| compound | case | functional | remark | ε$_{vert}$(+1 → +2) − E$_{VBM}$ of 4H-SiC [eV] | energy gained by relaxing the defect in charge state +2 from the geometry of charge state +1 [eV] | ΔQ = (Σ m$_{i}$ ΔR_i²)^½ between charge states +2 and +1 [amu^½ Å] |
|---|---|---|---|---|---|---|
| interstitial C near the interface between nitrided SiO$_{2}$ and the polar faces of 4H-SiC | 1.8 Å into the amorphous SiO2 from interface 1, the Si face, (0001), of 4H-SiC against nitrided SiO2, bonded to 1 C + 1 H at charge +2, bonded to 1 C + 2 Si at charge -2 | HSE06 | one site in one model; a metastable level; its rebonding leaves an atom further out short of a bond; the defect moves or rebonds away from this site; not converged with the cell's size; this method missed its lab check; includes rebonding | -0.38 | 1.05 | 7.6 |